Calculations on chromium replacing tantalum in Ta4N3 (tantalum nitride) [I4/mmm, tetragonal] (defect rock-salt structure with ordered vacancies, lowest of the crystallographically distinct sites) with optB86b-vdW on r²SCAN geometries (remark: not checked against measurements) yield a dissolution energy of Cr with elemental bulk Cr and Ta as reference states of 1.26 eV. Calculations on iodine at an interstitial site in RuAl intermetallic [Pm-3m, cubic] (lowest-energy site, I referenced to HI with H2 as by-product) with r²SCAN+rVV10 on rescaled r²SCAN geometries (remark: not checked against measurements; the lowest interstitial has a host atom off its site, which may take a high barrier to reach; the small cell strains the interstitial, raising its energy) yield an E_sol (no ZPE) of 8.22 eV and an E_sol incl. r2SCAN ZPE of 8.25 eV. With r²SCAN+rVV10 on r²SCAN geometries, we obtain for an Zn atom inserted into amorphous Zr2Al2O7 (charge state q = +2, electron chemical potential at midgap, average over the cells' most stable sites) (remark: not checked against measurements; a learned potential made the glass) an E_sol vs. bulk Zn of -0.29 eV and a solution energy relative to an isolated Zn atom of -1.97 eV. Calculations on silver replacing zirconium in ZrB2 (zirconium boride) [P6/mmm, hexagonal] (rich limits from the elemental reference phases or the onset of spontaneous vacancy formation, neglecting secondary compound phases) with RPBE on r²SCAN geometries (remark: not checked against measurements; may not be converged with the cell's size) yield a defect formation energy of dissolved Ag, Zr-rich chemical potentials, bulk Ag reference of 5.72 eV and a defect formation energy of dissolved Ag, B-rich chemical potentials, bulk Ag reference of 2.73 eV. Calculations on lithium replacing titanium in TiSi (titanium silicide) [Pnma, orthorhombic] (rich limits from the elemental reference phases or the onset of spontaneous vacancy formation, neglecting secondary compound phases) with PBEsol on r²SCAN geometries (remark: not checked against measurements) yield a defect formation energy of dissolved Li, Ti-rich chemical potentials, bulk Li reference of 2.13 eV and a defect formation energy of dissolved Li, Si-rich chemical potentials, bulk Li reference of 0.43 eV. With r2SCAN, we obtain for an extra Mn atom in amorphous Si2N2O (charge 0, mean over cells' lowest sites) (remark: not checked against measurements; a learned potential made the glass; the guest binds to a flaw of the glass in some cells; the glass settled further in some cells) an E_sol vs. bulk Mn of 0.52 eV and a solution energy relative to an isolated Mn atom of -2.70 eV. Calculations on Na on Nb's site in Nb4N3 [I4/mmm] (the lowest of the inequivalent sites, rich limits set by the pure elements or spontaneous vacancies, ignoring other compounds) with optB86b-vdW on r²SCAN geometries (remark: not checked against measurements) yield a defect formation energy of dissolved Na, Nb-rich chemical potentials, bulk Na reference of 1.56 eV and a defect formation energy of dissolved Na, N-rich chemical potentials, bulk Na reference of -0.45 eV. Calculations on one N2 molecule in a-HfAl2O5 (guest in the most stable position of one cell, its centre 2.12 Å from the nearest atom of the empty glass, nearest guest–host pair N–O at 2.40 Å) with r²SCAN on r²SCAN+rVV10 geometries (remark: not checked against measurements; a learned potential made the glass; for the intact gas, which may also react with the glass) yield a solution energy (relative to the free gas, negative if bound) of 1.10 eV. Calculations on a substitutional hafnium impurity in Os [P6_3/mmc, hexagonal] with r2SCAN (remark: not checked against measurements) yield an E_sol(Hf) vs. bulk Hf of -0.43 eV. Calculations on Rh on Os's site in OsAl [Pm-3m] with RPBE on r²SCAN geometries (remark: not checked against measurements) yield a dissolution energy of Rh with elemental bulk Rh and Os as reference states of -1.38 eV. Calculations on manganese replacing tantalum in TaN (tantalum nitride) [P-62m, hexagonal] (energetically preferred site among the inequivalent ones) with PBEsol on r²SCAN geometries (remark: not checked against measurements; may not be converged with the cell's size) yield a dissolution energy of Mn with elemental bulk Mn and Ta as reference states of 2.05 eV. Calculations on an Ag atom inserted into amorphous Ta2O5 (charge state q = +1, electron chemical potential at midgap, average over the cells' most stable sites) with HSE06 on r²SCAN geometries (remark: not checked against measurements; a learned potential made the glass; the glass settled further in some cells) yield a solution energy relative to an isolated Ag atom of -2.31 eV. With RPBE on rescaled r²SCAN geometries, we obtain for Cl trapped at a vacancy of B in NbB2 [P6/mmm] (Cl next to 1 B, including the vacancy's formation, Cl taken from HCl with release of H2, removed B referred to the pure element) (remark: not checked against measurements; the real crystal is probably full of vacancies, unlike this ideal one) an E_sol (no ZPE) of 9.15 eV and an E_sol incl. r2SCAN ZPE of 9.16 eV. Calculations on a substitutional sodium impurity in Ti [P6_3/mmc, hexagonal] with r2SCAN (remark: not checked against measurements) yield an E_sol(Na) vs. bulk Na of 2.46 eV. With PBEsol on r²SCAN geometries, we obtain for rhenium replacing aluminum in ScAl intermetallic [Pm-3m, cubic] (rich limits from the elemental reference phases or the onset of spontaneous vacancy formation, neglecting secondary compound phases) (remark: not checked against measurements) a defect formation energy of dissolved Re, Sc-rich chemical potentials, bulk Re reference of -0.96 eV and a defect formation energy of dissolved Re, Al-rich chemical potentials, bulk Re reference of -0.03 eV. Calculations on one Ne atom in a-InGaZnO4 (guest in the most stable position of one cell, its centre 1.12 Å from the nearest atom of the empty glass, nearest guest–host pair Ne–O at 2.58 Å) with PBE0-D3(BJ) on r²SCAN+rVV10 geometries (remark: not checked against measurements; a learned potential made the glass; bonds of the glass change) yield a solution energy (relative to the free gas, negative if bound) of 0.63 eV. With PBEsol on r²SCAN geometries, we obtain for tantalum replacing vanadium in V2AlC (vanadium aluminum carbide) [P6_3/mmc, hexagonal] (remark: not checked against measurements) a dissolution energy of Ta with elemental bulk Ta and V as reference states of 0.25 eV. With r2SCAN, we obtain for an Ir atom inserted into amorphous ZrO2 (defect charge 0, energetically preferred site of each cell, arithmetic mean over cells) (remark: not checked against measurements; a learned potential made the glass) an E_sol vs. bulk Ir of 3.33 eV and a solution energy relative to an isolated Ir atom of -3.77 eV. With RPBE on r²SCAN geometries, we obtain for ruthenium replacing tantalum in Ta4N5 (tantalum nitride) [I4/m, tetragonal] (rich limits from the elemental reference phases or the onset of spontaneous vacancy formation, neglecting secondary compound phases) (remark: not checked against measurements) a defect formation energy of dissolved Ru, Ta-rich chemical potentials, bulk Ru reference of 3.74 eV and a defect formation energy of dissolved Ru, N-rich chemical potentials, bulk Ru reference of 1.97 eV. With r2SCAN, we obtain for interstitial N in IrO2 [P42/mnm] (most stable site, N takes a site of O and pushes that atom out, N next to 1 O, host O displaced off the lattice sites, N taken from N2 gas) (remark: not checked against measurements) an E_sol (no ZPE) of 4.06 eV and a heat of solution with zero-point correction of 4.12 eV. Calculations on Sc on Al's site in CuAl2 [I4/mcm] with PBEsol on r²SCAN geometries (remark: not checked against measurements) yield a dissolution energy of Sc with elemental bulk Sc and Al as reference states of -0.69 eV. Calculations on an extra Mn atom in organosilicate glass (SiCOH), CH2 bridge fraction 25% (charge state q = +1, electron chemical potential at midgap, average over the cells' most stable sites) with r²SCAN+rVV10 on r²SCAN geometries (remark: not checked against measurements; the glass is a bond-switching model) yield an E_sol vs. bulk Mn of 2.40 eV and a solution energy relative to an isolated Mn atom of -1.06 eV. With RPBE on rescaled r²SCAN geometries, we obtain for B bound to the Si vacancy in CoSi2 (cobalt silicide) [Fm-3m, cubic] (4 Co and 3 Si around B, counting Si vacancy formation relative to pure Si, B supplied by B2H6 with loss of H2) (remark: not checked against measurements) an E_sol (no ZPE) of 1.78 eV and an E_sol incl. r2SCAN ZPE of 1.43 eV. With RPBE on r²SCAN geometries, we obtain for gold replacing phosphorus in MoP (molybdenum phosphide) [P-6m2, hexagonal] (remark: not checked against measurements) a dissolution energy of Au with elemental bulk Au and P as reference states of 3.34 eV. Calculations on tin replacing niobium in NbN (niobium nitride) [P-6m2, hexagonal] with RPBE on r²SCAN geometries (remark: not checked against measurements) yield a dissolution energy of Sn with elemental bulk Sn and Nb as reference states of 4.90 eV. Calculations on interstitial Ti in organosilicate glass (SiCOH) with a CH3/Si ratio of 2/3 (defect charge 0, energetically preferred site of each cell, arithmetic mean over cells) with r²SCAN+rVV10 on r²SCAN geometries (remark: not checked against measurements; the glass is a bond-switching model) yield an E_sol vs. bulk Ti of 2.10 eV and a solution energy relative to an isolated Ti atom of -2.77 eV. Calculations on iron at an interstitial site in Zr [P6_3/mmc, hexagonal] with PBEsol on r²SCAN geometries (remark: not checked against measurements) yield an E_sol(Fe) vs. bulk Fe of 0.80 eV. Calculations on Ga on Si's site in IrSi [Pnma] with optB86b-vdW on r²SCAN geometries (remark: not checked against measurements) yield a dissolution energy of Ga with elemental bulk Ga and Si as reference states of 0.80 eV. Calculations on manganese replacing nickel in Ni2Al3 intermetallic [P-3m1, trigonal] (rich limits from the elemental reference phases or the onset of spontaneous vacancy formation, neglecting secondary compound phases) with PBEsol on r²SCAN geometries (remark: not checked against measurements) yield a defect formation energy of dissolved Mn, Ni-rich chemical potentials, bulk Mn reference of 1.92 eV and a defect formation energy of dissolved Mn, Al-rich chemical potentials, bulk Mn reference of 0.36 eV. Calculations on an P atom inserted into amorphous Ru50Zr50 (relaxed from the largest voids, site-averaged) with r2SCAN (remark: not checked against measurements; a learned potential made the glass) yield an E_sol vs. bulk P of -2.02 eV and a solution energy at the saddle point of the lowest-barrier hop, relative to bulk P of -1.27 eV. Calculations on antimony replacing silicon in RhSi (rhodium silicide) [Pnma, orthorhombic] (rich limits from the elemental reference phases or the onset of spontaneous vacancy formation, neglecting secondary compound phases) with RPBE on r²SCAN geometries (remark: not checked against measurements) yield a defect formation energy of dissolved Sb, Rh-rich chemical potentials, bulk Sb reference of -0.17 eV and a defect formation energy of dissolved Sb, Si-rich chemical potentials, bulk Sb reference of 1.41 eV. With optB86b-vdW on r²SCAN geometries, we obtain for Ti on Ni's site in NiSi2 [Fm-3m] (rich limits set by the pure elements or spontaneous vacancies, ignoring other compounds) (remark: not checked against measurements) a defect formation energy of dissolved Ti, Ni-rich chemical potentials, bulk Ti reference of 1.74 eV and a defect formation energy of dissolved Ti, Si-rich chemical potentials, bulk Ti reference of 0.76 eV.